First-principles data

## cubic Y<sub>2</sub>O<sub>3</sub> (Ia-3), Si<sub>Y</sub>-Hf<sub>Y</sub>, charge 0, C1 symmetry, local vibrational mode: the 2nd highest of 3, mainly a stretch of O-Si
PBEsol at r²SCAN's lattice results
remark: its lab check passed, but had no case like this
vibrational frequency in the harmonic approximation: 719 cm⁻¹

## dimerized Si(100)-(2×1) slab with one Si–OH and one Si–H bond per dimer (all Si–OH on the same side of the row), band of the Si-O stretch of OH bonded to Si (mixed with the motion of the slab's own bonds; 4 modes per cell), cell area 1.2 nm²
r²SCAN+rVV10 results
intensity-weighted harmonic frequency ΣI_iω_i/ΣI_i: 829 cm⁻¹
harmonic freq. (deuterated, H → D): 837 cm⁻¹

## (101)-oriented alpha-cristobalite SiO<sub>2</sub> with 4.9 Q3 Si-OH surface sites per nm², band of the symmetric C-H stretch of CH3 bonded to Si (3 modes per cell) at the reacting site after the step O-H* + SiMe3(NMe2) → O-SiMe3* + HNMe2, cell area 1.6 nm²
HSE06-D3(BJ) results
remark: such values missed their lab check in r2SCAN+rVV10; the product may have lower forms
intensity-weighted harmonic frequency ΣI_iω_i/ΣI_i: 3031 cm⁻¹

## amorphous InGaZnO<sub>4</sub> surface carrying 6.9 × 10¹⁴ OH/cm², band of the antisymmetric Si-C stretch of CH3 bonded to Si (mixed with the rock of CH3 bonded to Si; 2 modes per cell) at the reacting site after the step O-H* + SiMe3(NMe2) → O-SiMe3* + HNMe2, cell area 1.2 nm²
rev-vdW-DF2 results
remark: such values missed their lab check in r2SCAN+rVV10; one small patch, and a learned potential made the glass; the product may have lower forms
intensity-weighted harmonic frequency ΣI_iω_i/ΣI_i: 663 cm⁻¹

## pristine Mo(110) slab, band of the antisymmetric Mo-O stretch of O bonded to C and three Mo (one mode per cell) at the reacting site before the step OMe* → O* + CH3* (earlier: OMe is adsorbed alone), cell area 1.1 nm²
r²SCAN+rVV10 results
remark: such values missed their lab check in r2SCAN+rVV10
vibrational frequency in the harmonic approximation: 327 cm⁻¹
harmonic freq. (deuterated, H → D): 316 cm⁻¹

## wurtzite GaN (P6<sub>3</sub>mc), N<sub>i</sub>-P<sub>N</sub>, charge +1, C1 symmetry, local vibrational mode: the 6th highest of 6 found about its light atoms, in a phonon gap
r2SCAN results
remark: its lab check passed, but had no case like this
vibrational frequency in the harmonic approximation: 361 cm⁻¹

## AlN(10-10) surface with each top-layer Al capped by one OH and each top-layer N by one H, band of the bend of NH bonded to three Al (the lower in wavenumber of 2 such; 3 modes per cell) at the reacting site before the step O-H* + MoO2Cl2 → O-MoO2Cl* + HCl, cell area 0.9 nm²
rev-vdW-DF2 results
intensity-weighted harmonic frequency ΣI_iω_i/ΣI_i: 941 cm⁻¹

## Ru(0001) surface with a (2×2) overlayer of O in hcp hollows at 0.25 ML coverage, band of the C-H stretch of CH3 bonded to three Ru (the lower in wavenumber of 2 such; one mode per cell) at the reacting site after the step AlMe3 → AlMe2* + Me*, cell area 1.0 nm²
rev-vdW-DF2 results
remark: such values missed their lab check in r2SCAN+rVV10; the product may have lower forms
vibrational frequency in the harmonic approximation: 2485 cm⁻¹

## 3C-SiC, H<sub>i</sub>-P<sub>Si</sub>, 3C polytype, charge 0, C3v symmetry, local vibrational mode: the highest of 4 found about its light atoms, 2-fold degenerate
r2SCAN results
remark: the defect has a further local mode, which wasn't calculated
vibrational frequency in the harmonic approximation: 1456 cm⁻¹
harmonic vibrational wavenumber (fewer displacements, as in the comparison of functionals): 1459 cm⁻¹
harmonic wavenumber with deuterium substituted for the hydrogen atom of the defect: 1071 cm⁻¹

## aminated monoclinic HfO<sub>2</sub>(001) bearing 3.8 μ-NH<sub>2</sub> and 3.8 μ-OH per nm², loss peak (mostly the symmetric N-H stretch of NH2 bonded to two Hf) in the infrared difference spectrum (after less before, reacting groups only, field normal to the surface, 20 cm-1 line width) of the step N-H* + MoO2Cl2 → N-MoO2Cl* + HCl, cell area 1.1 nm²
r²SCAN+rVV10 results
remark: such values missed their lab check in r2SCAN+rVV10; the product may have lower forms
vibrational frequency in the harmonic approximation: 3474 cm⁻¹

## zircon-type ZrSiO<sub>4</sub>, H<sub>i</sub>-Y<sub>Zr</sub>, charge 0, C1 symmetry, local vibrational mode: the 2nd highest of 4, a bend or wag of H across its bond to O
r2SCAN results
remark: the structure may be metastable in r2SCAN
vibrational frequency in the harmonic approximation: 1250 cm⁻¹
harmonic vibrational frequency with ¹⁸O substituted for ¹⁶O at an O site 0.99 Å from the defect H atom: 1247 cm⁻¹

## pristine Cu(111) slab, gain peak (mostly the C-O stretch of CO bonded to three Cu) in the infrared difference spectrum (after less before, reacting groups only, field normal to the surface, 20 cm-1 line width) of the step Mo(CO)6 → Mo(CO)5* + CO*, cell area 0.9 nm²
r²SCAN+rVV10 results
remark: such values missed their lab check in r2SCAN+rVV10; the product may have lower forms
vibrational frequency in the harmonic approximation: 1886 cm⁻¹

## hexagonal La<sub>2</sub>O<sub>3</sub>, O<sub>i</sub>-H<sub>i</sub>, charge +1, at a 6-fold site of O, C1 symmetry, local vibrational mode: the highest of 4, mainly a stretch of O-H
HSE06 at r²SCAN's lattice results
vibrational frequency in the harmonic approximation: 3621 cm⁻¹

## theta-Al<sub>2</sub>O<sub>3</sub> (C2/m), H<sub>i</sub> defect, charge +1, Cs symmetry, local vibrational mode: the 2nd highest of 2, a bend or wag of H across its bond to O
HSE06 at r²SCAN's lattice results
vibrational frequency in the harmonic approximation: 1070 cm⁻¹

## bare Ge(100), with buckled dimers (p(2×2)), band of the rock of CH3 bonded to N (mixed with the antisymmetric N-C stretch of CH3 bonded to N; the 3rd highest in wavenumber of 3 such; 7 modes per cell) at the reacting site after the step Hf(NMe2)4 → Hf(NMe2)3* + NMe2*, 1.3 nm² cell
PBEsol results
remark: another conformer than in r2SCAN+rVV10; the product may have lower forms
intensity-weighted harmonic frequency ΣI_iω_i/ΣI_i: 1032 cm⁻¹

## rhombohedral LaAlO3 (R-3c), Sr on La's site next to interstitial H, charge 0, C1 symmetry, local vibrational mode: the 3rd highest of 3, a bend or wag of H across its bond to O
r2SCAN results
vibrational frequency in the harmonic approximation: 1045 cm⁻¹

## zincblende Si<sub>0.5</sub>Ge<sub>0.5</sub>, V<sub>Si</sub>-P<sub>Ge</sub>, an ordered alloy, charge +1, C3v symmetry, local vibrational mode: the only one, 2-fold degenerate
PBEsol at r²SCAN's lattice results
harmonic vibrational frequency (64-site supercell, single k-point): 425 cm⁻¹

## bare Rh(111), band of the Rh-O stretch of O bonded to Mo and Rh (2 modes per cell) at the reacting site before the step MoO2Cl* → MoO2* + Cl* (earlier: MoO2Cl2 dissociates at its bond to Cl), 1.0 nm² cell
rev-vdW-DF2 results
remark: such values missed their lab check in r2SCAN+rVV10
intensity-weighted harmonic frequency ΣI_iω_i/ΣI_i: 352 cm⁻¹

## pristine InAs(110), band of the C-H stretch of CH3 bonded to N (the higher in wavenumber of 2 such; 2 modes per cell) at the reacting site after the step SiMe3(NMe2) → SiMe3* + NMe2*, cell area 1.6 nm²
PBEsol results
remark: the product may have lower forms
intensity-weighted harmonic frequency ΣI_iω_i/ΣI_i: 2867 cm⁻¹

## θ_O = 0.5 ML on W(110), threefold hollow sites, (2×1), band of the symmetric C-H stretch of CH3 bonded to N (one mode per cell) at the reacting site after the step SiMe3(NMe2) → SiMe3* + NMe2*, cell area 1.1 nm²
rev-vdW-DF2 results
remark: such values missed their lab check in r2SCAN+rVV10; the product may have lower forms
vibrational frequency in the harmonic approximation: 2905 cm⁻¹

## bare rutile TiO<sub>2</sub>(110), band of the Mo-O stretch of O bonded to Mo and Ti (mixed with the symmetric Mo-O stretch of O bonded to Mo and two Ti; one mode per cell) at the reacting site after the step MoO2Cl2 → MoO2Cl* + Cl*, cell area 1.1 nm²
PBEsol results
remark: such values missed their lab check in r2SCAN+rVV10; the product may have lower forms
vibrational frequency in the harmonic approximation: 751 cm⁻¹

## beta-Ga<sub>2</sub>O<sub>3</sub> (C2/m), Ti<sub>Ga</sub>-Si<sub>Ga</sub>, charge +1, at a 4-fold site of Ga and a 6-fold site of Ga, Cs symmetry, local vibrational mode: the highest of 4
RPBE at r²SCAN's lattice results
remark: its lab check passed, but had no case like this
vibrational frequency in the harmonic approximation: 880 cm⁻¹

## wurtzite ZnO (P6<sub>3</sub>mc), Na<sub>Zn</sub>-Ga<sub>Zn</sub>, charge 0, C1 symmetry, local vibrational mode: the 3rd highest of 3 found about its light atoms, mostly of atoms other than the defect's Na
PBEsol at r²SCAN's lattice results
remark: its lab check passed, but had no case like this; the defect has a further local mode, which wasn't calculated; may lie within the host's longitudinal optical band
vibrational frequency in the harmonic approximation: 577 cm⁻¹

## 2H-WSe2 (P63/mmc), N on Se's site next to a vacancy of Se, 2H polytype, at the measured lattice, charge -1, C1 symmetry, local vibrational mode: the 2nd highest of 4
r2SCAN results
remark: the ground state's spin is unsure
vibrational frequency in the harmonic approximation: 588 cm⁻¹
harmonic LVM frequency (defect nitrogen as ¹⁵N instead of ¹⁴N): 569 cm⁻¹

## ZB InP, O<sub>P</sub>-Be<sub>In</sub>, charge 0, C3v symmetry, local vibrational mode: the highest of 8, 2-fold degenerate
RPBE at r²SCAN's lattice results
harmonic vibrational frequency (64-site supercell, single k-point): 582 cm⁻¹